Computed values

r2SCAN predicts that TiMoAuAl in Pmmm, No. 47 has a density of electronic states g(E) within roughly 0.2 eV on either side of the Fermi level of 0.613 states/eV per atom, a mean Fermi velocity ⟨vF⟩ of 3.324 10⁵ m/s, a polarization-averaged intraband plasma energy of 3.877 eV and an orientation-averaged ρλ product of 14.68 10⁻¹⁶ Ω m². WC predicts that beta-MoGe2 in I4/mmm (+0.8% uniaxial strain along [001]) has a density of electronic states g(E) within roughly 0.2 eV on either side of the Fermi level of 0.255 states/eV per atom and a mean Fermi velocity ⟨vF⟩ of 3.872 10⁵ m/s. r2SCAN predicts that SnGe5 in Imm2 (+4.5% biaxial strain in the (010) plane) has a density of electronic states g(E) within roughly 0.2 eV on either side of the Fermi level of 0.050 states/eV per atom, an E_strained − E_unstrained of 42.16 meV atom⁻¹ and a half-trace of the in-plane stress tensor (compression negative) of 5.522 GPa. OFR2 predicts that Hf2PdAg in P4/mmm, No. 123 (same cell size and shape as Lu2PdAg) has a density of electronic states g(E) within roughly 0.2 eV on either side of the Fermi level of 1.147 states/eV per atom. HSE06 gives Ti4ZnAlN2 in P-6m2 a density of electronic states g(E) within roughly 0.2 eV on either side of the Fermi level of 0.288 states/eV per atom. WC gives D019 Ni3Sn (biaxially strained by +0.8% in the (10-10) plane) a density of electronic states g(E) within roughly 0.2 eV on either side of the Fermi level of 0.610 states/eV per atom. r2SCAN gives ScZr4Zn in Cmmm, No. 65 a density of electronic states g(E) within roughly 0.2 eV on either side of the Fermi level of 1.087 states/eV per atom. LDA gives YCoC2 in Amm2, No. 38 a density of electronic states g(E) within roughly 0.2 eV on either side of the Fermi level of 0.382 states/eV per atom and a mean Fermi velocity ⟨vF⟩ of 2.445 10⁵ m/s.